First-principles data

When an oxygen-site vacancy in HfNb₃O₆ in R-3 (18f site at (0.02, 0.2, 0.67)) is calculated with DD-RSH-CAM, the (+/0) charge transition level above the VBM is 0.72 eV, the (+/0) charge transition level below the CBM is 1.68 eV, the (0/−) charge transition level above the VBM is 1.88 eV, the (0/−) charge transition level below the CBM is 0.53 eV, the (−/2−) charge transition level above the VBM is 2.25 eV and the (−/2−) charge transition level below the CBM is 0.16 eV.

When the (111) surface of Y3InC in Pm-3m (ending in C over Y3In and, on the other side, ending in Y3In over C) is calculated with DFT-r2SCAN, the average surface energy of the two slab faces is 1.66 J m⁻² and the average tensile surface stress (τ11 + τ22)/2 is 0.4 N/m.

We ran r2SCAN+rVV10 on the (001) facet of Pb₂HgCrO₆ in P-1 (O termination above PbO, from the bulk band edges) and found that its CBM depth below vacuum is 4.59 eV.

We ran DFT-r2SCAN on the (0001) facet of YbAgSi in P-62m (Ag₃Si₂ termination above Yb₃Si and, on the other side, Yb₃Si termination above Ag₃Si₂) and found that its average surface energy of the two slab faces is 1.46 J m⁻² and its average tensile surface stress (τ11 + τ22)/2 is 0.4 N/m.